Calculated properties

Calculations on a TaMoN(001) slab (P4/nmm) with the study of adsorption in BEEF-vdW (on RPBE's structures) yield a spread of the adsorption energy of CO over BEEF-vdW's ensemble of 0.13 eV.

Calculations on a HfZr₅N₃(010) slab (Cmmm) with the study of adsorption in BEEF-vdW (on RPBE's structures) yield a spread of the adsorption energy of CO over BEEF-vdW's ensemble of 0.20 eV.